At the HSE06 level, an O vacancy near the interface of HfO2 on GaN(0001) (3.0 Å into the amorphous HfO2 from interface 1, the Ga face, (0001), of GaN against HfO2, at a site bonded to 3 Hf) (remark: one site in one model; one charge is only metastable; the glass itself may hold the carrier; includes a wider rearrangement of the stack; the defect moves or rebonds away from this site; this method missed its lab check) shows a +1/0 trap level above the GaN valence band edge of 3.84 eV, an Ec − E(+1/0), GaN of -0.63 eV, a thermodynamic charge-state transition energy (+1/0) measured from the valence band top of amorphous HfO2 of 4.74 eV and a (+1/0) charge transition level below the CBM of amorphous HfO2 of 0.81 eV.
At the LC-ωPBE-D3(BJ)/SMD//B3LYP-D4 level, the Si-O bond-breaking step in wet etching of a silylated oxide or low-k film by aqueous HF2⁻ (cluster model Si(CH2CH2CF3)(CH3)2-OSiH3) (3 further explicit waters, etchant at 1 mol/L, associative path) (remark: this method missed its lab check; the change with temperature is unreliable) shows a base-10 logarithm of the per-bond Eyring rate in s⁻¹ at 80 °C and an etchant concentration of 1 mol L⁻¹ of -2.5.
According to r²SCAN+rVV10, MgCp2 adsorbed on hydroxylated bixbyite In2O3(111), with 3.4 bridging OH per nm² (coverage 0.56 per nm², intact) (remark: partly dissociated, with a bond stretched by over 18%; a bond of the surface opens) has a shortest bond length between an Mg atom of the adsorbate and an O atom of the surface of 1.94 angstrom, a largest-magnitude change in Mg-C bond length on adsorption (signed) of 1.598 angstrom, a largest change in C-C bond length on adsorption of 0.021 angstrom and a largest-magnitude change in C-H bond length on adsorption (signed) of 0.010 angstrom.
According to harmonic transition-state theory on r²SCAN+rVV10//rev-vdW-DF2, the reaction ScCp2Cl* + H* → ScCp2* + HCl* on Al/Sc-terminated Al3Sc(111) precovered with 10.3 H per nm² (2.03 nm² cell) (remark: the same calculation in rev-vdW-DF2 missed its lab check on clean surfaces' barriers; the saddle has no imaginary mode on a rigid slab; may be too fast, as any rise to the separated fragments isn't counted) has a log₁₀(k1/s⁻¹), forward step, per site with θ = 1 for each adsorbed reactant, T = 200 °C of -9.0, a log₁₀(k1/s⁻¹), forward step, per site with θ = 1 for each adsorbed reactant, T = 300 °C of -5.1 and a log₁₀(k1/s⁻¹), forward step, per site with θ = 1 for each adsorbed reactant, T = 400 °C of -2.5.
According to r2SCAN, a vacancy of O next to a vacancy of O in monoclinic HfO2 (space group P21/c) (on the O site with 4 Hf neighbours at a mean 2.20 Å and the O site with 4 Hf neighbours at a mean 2.20 Å, net spin 0 μB at charge 0 and 1 μB at charge -1, in a metastable form at charge 0) (remark: such energies were too low in their lab check) has an E_opt (vertical), electron photoionization to the conduction band from charge -1 of 1.24 eV.
At the HSE06 level, substitutional Al on the Si site complexed with substitutional F on the O site (Al_Si–F_O) in zircon-type ZrSiO4 (charge -1, spin 1/2, about Cs symmetry, nucleus: O with 1 Si at 1.61 Å and 2 Zr at 2.16 to 2.19 Å, 2.16 Å from the atom with the most spin) shows an a_iso(¹⁷O) of 6.76 MHz, an A_dip(¹⁷O) (A∥ = A_iso + 2A_dip) of -2.20 MHz, a Voronoi spin population of the atom of 0.045 electrons, a s-projected spin magnetization within the atom's PAW sphere of -0.001 electrons and an integrated p spin density inside the atomic PAW sphere of 0.003 electrons.
At the DD-r²SCAN level, Zn at a substitutional site complexed with a Si self-interstitial (Zn_Si–Si_i) in diamond cubic silicon (net spin 1 μB at charge +1 and 0 μB at charge 0) (remark: it has rearranged away from the named sites; such values missed their lab check) shows a ΔE_rel at q = +1, initial geometry q = 0 of 0.01 eV, an electron–phonon coupling strength (Huang–Rhys factor) in charge state +1, from the geometry of charge state 0 of 0.30, a ħΩ (charge +1, +1/0 configuration coordinate) of 35 meV, a ΔE_rel at q = 0, initial geometry q = +1 of 0.01 eV, an electron–phonon coupling strength (Huang–Rhys factor) in charge state 0, from the geometry of charge state +1 of 0.30 and a ħΩ (charge 0, +1/0 configuration coordinate) of 35 meV.
According to rev-vdW-DF2//r²SCAN+rVV10, the etch reaction ZrF4(s) + en(g) → ZrF4(en)(g) (en = ethylenediamine) of ZrF4 in its bulk form (space group C2/c) (remark: only r2SCAN+rVV10 has a lab check's verdict) has a ΔE_rxn per atom removed (overall reaction) of 0.20 eV.
According to r²SCAN on HSE06 geometries, substitutional Ir on the Ti site (Ir_Ti) in rutile titanium dioxide (space group P42/mnm, tetragonal) (charge +3, spin 1, about D2h symmetry, nucleus: O with 3 Ti at 1.93 to 2.01 Å, 3.5 Å from the atom with the most spin, mean of 4 alike) (remark: the ground state is unsure) has a Voronoi spin population of the atom of 0.014 electrons.
At the r²SCAN with semicore states level, an O atom (bonded to 2 In and 2 Zn at 1.90 to 2.24 Å) in In-Ga-Zn oxide (amorphous, 1:1:2 metal atomic ratio) (defect-free, quenched sample 8) (remark: such values missed their lab check; a learned potential made the glass) shows a C_Q (e²qQ/h) of ¹⁷O of 2.47 MHz.
At the LAK on r²SCAN geometries level, an O atom (bonded to 1 In and 2 Ga at 1.81 to 2.13 Å) in In-Ga-Zn oxide (amorphous, 1:4:1 metal atomic ratio) (defect-free, quenched sample 4) (remark: such values missed their lab check; a learned potential made the glass) shows a C_Q (e²qQ/h) of ¹⁷O of 6.23 MHz.
According to PBEsol, substitutional P on the Se site complexed with a vacancy on the W sublattice (P_Se–V_W) in 2H-tungsten diselenide (2H polytype, at the measured lattice, charge -1, Cs symmetry) (remark: the ground state's spin is unsure) has a P-Se bond distance at the defect site of 2.321 angstrom.
At the HSE06 on r²SCAN geometries level, an O atom (bonded to 1 Ga and 2 Zn; 3.68 Å from the defect) at interstitial H (charge +1; as a hydroxyl; nearest metals Ga at 2.3 Å, Zn at 2.6 Å, Zn at 2.6 Å, Ga at 3.0 Å and Zn at 3.3 Å) in a-GaZnO (Ga:Zn = 2:1) (remark: such values missed their lab check; a learned potential made the glass) shows a C_Q (e²qQ/h) of ¹⁷O of 4.69 MHz.
According to LAK on r²SCAN geometries, a Zn atom (bonded to 4 O; 3.18 Å from the defect) at interstitial H (charge -1; as a hydroxyl; nearest metals Zn at 2.5 Å, Zn at 2.6 Å, Zn at 2.7 Å, In at 2.9 Å and Zn at 3.2 Å) in a-InZnO (In:Zn = 1:1) (remark: such values missed their lab check; a learned potential made the glass; it may ionize in a larger cell; metals trap two of the electrons, and in HSE06 such forms are almost never as stable as charge +1) has a ⁶⁷Zn quadrupole coupling constant (C_Q) of 20.2 MHz.
According to r²SCAN on HSE06 geometries, a Ga-on-As antisite defect complexed with a vacancy on the As sublattice (Ga_As–V_As) in cubic gallium arsenide (charge +2, spin 1/2, about Cs symmetry) (remark: probably depends on the cell's size) has a spin population summed over all As atoms of 0.45 electrons and a spin population summed over all Ga atoms of 0.55 electrons.
At the r2SCAN level, substitutional Ga on the Al site complexed with a vacancy on the N sublattice (Ga_Al–V_N) in wurtzite aluminum nitride (space group P63mc, hexagonal) (net spin 0 μB at charge +3 and 1 μB at charge +2) (remark: such values missed their lab check) shows an emission FWHM at 0 K for electron capture in charge state +3 of 0.53 eV.